First-principles data

[HSE06 ΔSCF on r2SCAN+rVV10 geometries] bare monoclinic HfO2(-111), C atom (in C6H18N3Sn; bonded to 3 H and N; C-N 1.47 Å; one of 5 alike) of the adsorbed product of the step Sn(NMe2)4 → Sn(NMe2)3* + NMe2*, coverage 0.76 per nm² (remark: not checked against measurements; the product may have lower forms): carbon 1s binding energy minus that of carbon bonded to 3 hydrogen atoms and one nitrogen atom in gaseous Sn(NMe2)4 = 0.24 eV
[HSE06 ΔSCF on r2SCAN+rVV10 geometries] bare Si(100), with buckled dimers (p(2×2)), C atom (bonded to 3 H and N; one of 4 alike) of intact adsorbed Zr(NEtMe)4, coverage 0.42 per nm² (remark: not checked against measurements; partly dissociated, with a bond stretched by over 18%): C 1s BE shift relative to the average over 4 C atoms with 3 H and one N neighbor in free Zr(NEtMe)4 molecules = 0.06 eV
[HSE06 ΔSCF on r2SCAN+rVV10 geometries] α-cristobalite SiO2(101) slab with single (Q3) silanols at a coverage of 4.9 nm⁻², C atom (in C8H17FeN2; bonded to 3 H and C; C-C 1.50 Å) of the adsorbed product of the step O-H* + Fe(iPr-amd)2 → O-Fe(iPr-amd)* + HiPr-amd (iPr-amd = N,N'-diisopropylacetamidinato), coverage = 0.61/nm2 (remark: not checked against measurements; the product may have lower forms; less sure, as electrons probably drifted into a level that the hole pulls down): C 1s CLS relative to C coordinated to 4 H in an isolated CH4 molecule = -0.01 eV
[HSE06 ΔSCF on r2SCAN+rVV10 geometries] pristine (0001) facet of β-phase Si3N4, C atom (in C4F5; bonded to 2 F and 2 C) of reacted octafluorocyclobutane (split into C4F5 (on N and Si) and 3 × F (on Si)), coverage = 0.67/nm2 (remark: not checked against measurements; the surface is metastable, as it has a lower form; other products may be lower; less sure, as electrons probably drifted into a level that the hole pulls down): core-level C 1s binding-energy shift (relative to C bonded to 2 F and 2 C in gaseous C4F8) = -1.47 eV
[PBEsol ΔSCF on r2SCAN+rVV10 geometries] bare (10-10) face of AlN, C atom (in C2H6N; bonded to 3 H and N; C-N 1.42 Å) of reacted W(NtBu)2(NMe2)2 (split into C10H24N3W (on Al and N) and C2H6N (on Al)), coverage = 0.59/nm2 (remark: not checked against measurements; other products may be lower): C 1s core-electron binding-energy shift compared with C bonded to 3 H and N in isolated gas-phase W(NtBu)2(NMe2)2 = -0.35 eV
[RPBE ΔSCF on r2SCAN+rVV10 geometries] Ir(111), with a quarter layer of O in fcc hollows (2×2), C atom (bonded to H and C, and to O of the surface) of intact adsorbed C2H2, coverage 0.98 per nm² (remark: not checked against measurements; a bond of the surface opens): vacuum-referenced C 1s binding-energy shift ΔEb (adsorbate-free work function φ added) from C attached to H and C in gaseous C2H2 = -0.83 eV
[PBEsol ΔSCF on r2SCAN+rVV10 geometries] bare hexagonal La2O3(0001) surface, C atom (in C5H7O2; bonded to 3 H and C; one of 2 alike) of reacted acetylacetone (enol) (split into C5H7O2 (on La) and H (on O)), coverage = 0.83/nm2 (remark: not checked against measurements; other products may be lower; a little less sure, as it converged slowly): core-level C 1s binding-energy shift relative to C bonded to 3 H and C in gaseous Hacac, a mean over 2 such atoms = -1.17 eV
[HSE06 ΔSCF on r2SCAN+rVV10 geometries] amorphous InGaZnO4 with 6.9 OH groups/nm², C atom (in C2H6GaO; bonded to 2 H, C and Ga) of the adsorbed product of the step O-GaEt2* + H2O → O-GaEt(OH)* + C2H6 (earlier: GaEt3 binds at O-H and loses Et as C2H6), coverage = 0.86/nm2 (remark: not checked against measurements; one small patch, and a learned potential made the glass; the surface is metastable, as it has a lower form; the product may have lower forms): C 1s chemical shift relative to C bonded to 2 H, C and Ga in gas-phase Ga(C2H5)3 = -0.66 eV
[r2SCAN ΔSCF on r2SCAN+rVV10 geometries] hydroxylated β-Ga2O3(010) surface with 5.8 terminal and 5.8 bridging OH groups per nm², C atom (in C2H6Al; bonded to 3 H and Al; C-Al 2.00 Å) of the adsorbed product of the step O-H* + AlMe3 → O-AlMe2* + CH4, coverage = 0.73/nm2 (remark: not checked against measurements; the product may have lower forms): C 1s binding energy shift relative to C bonded to 3 H and Al in gas-phase trimethylaluminum = -1.82 eV, initial-state contribution to the C 1s core-level shift relative to C bonded to 3 H and Al in gas-phase AlMe3 = -0.87 eV, final-state part of the C 1s binding-energy shift vs. C bonded to 3 H and Al in gas-phase TMA = -0.95 eV
[PBEsol ΔSCF on r2SCAN geometries] 4H-SiC, interstitial Fe (Fe(i)), 4H polytype, charge -2, atom: C with 4 Si at 1.78 to 1.95 Å and 1 Fe at 2.03 Å, 2.0 Å from the defect (remark: such values missed their lab check): C 1s binding energy shift with respect to the corresponding site in the pristine bulk = -0.89 eV, C 1s binding energy minus its site-averaged value in the defect-free lattice = -0.91 eV
[PBEsol ΔSCF on r2SCAN+rVV10 geometries] clean (-111) face of ZrO2 in the monoclinic phase, C atom (in C9H21O3Ti; bonded to 3 H and C; one of 6 alike) of reacted Ti(OiPr)4 (split into C9H21O3Ti (on O and Zr) and C3H7O (on Zr)), coverage = 0.56/nm2 (remark: not checked against measurements; other products may be lower): core-level C 1s binding-energy shift (relative to C bonded to 3 H and C in gaseous Ti(OiPr)4) = -0.14 eV
[r2SCAN ΔSCF on r2SCAN+rVV10 geometries] bare (100) face of MgO, C atom (in a molecule with no bond to the surface; bonded to 3 H and Si; one of 6 alike) of intact adsorbed SiMe3(NHSiMe3), coverage = 0.71/nm2 (remark: not checked against measurements): core-level C 1s binding-energy shift (relative to C bonded to 3 H and Si in gaseous SiMe3(NHSiMe3)) = -0.76 eV, initial-state part of the C 1s shift (relative to C bonded to 3 H and Si in gaseous SiMe3(NHSiMe3)) = 0.23 eV, final-state (screening) part of the C 1s shift (relative to C bonded to 3 H and Si in gaseous SiMe3(NHSiMe3)) = -0.99 eV